Simulation summary

LAK on r2SCAN geometries run on amorphous InGaZnO4 of low density (5.53 g/cm³), In atom (neighbours O at 2.08, 2.10, 2.14 and 2.24 Å; nearest metal In at 3.26 Å; 2.17 Å from the defect) at an O vacancy (charge +1; the missing O was bonded to 2 In and 2 Zn; nearest metals In at 1.9 Å, In at 2.2 Å, Zn at 2.4 Å, Zn at 3.1 Å and Zn at 3.6 Å) (remark: not checked against measurements; a learned potential made the glass; the isotropic part lacks core polarization; this form is never the stable one in HSE06) finished: ¹¹⁵In hyperfine tensor average (A_xx + A_yy + A_zz)/3 = 951 MHz, smallest-magnitude eigenvalue of the In-115 hyperfine matrix = 927 MHz, principal ¹¹⁵In hyperfine coupling constant of intermediate magnitude = 933 MHz, principal hyperfine parameter A_ii of ¹¹⁵In (largest in magnitude) = 992 MHz
HSE06 on r2SCAN geometries run on amorphous indium gallium zinc oxide with an atomic ratio of In:Ga:Zn = 4:2:3, In atom (neighbours O at 2.06, 2.16, 2.18 and 2.29 Å; nearest metal Zn at 3.00 Å; 2.11 Å from the defect) with the most spin in its sphere at an O vacancy (charge +1; the missing O was bonded to 3 In and 1 Zn; nearest metals Zn at 2.0 Å, In at 2.1 Å, In at 2.6 Å, In at 3.1 Å and Zn at 3.6 Å) (remark: not checked against measurements; a learned potential made the glass; it may ionize in a larger cell; this method's Ga and In couplings were 30 to 70% too small in two measured radicals; the isotropic part lacks core polarization; this form is never the stable one in HSE06) finished: ¹¹⁵In hyperfine tensor average (A_xx + A_yy + A_zz)/3 = 2928 MHz, smallest-magnitude eigenvalue of the In-115 hyperfine matrix = 2876 MHz, principal ¹¹⁵In hyperfine coupling constant of intermediate magnitude = 2880 MHz, principal hyperfine parameter A_ii of ¹¹⁵In (largest in magnitude) = 3027 MHz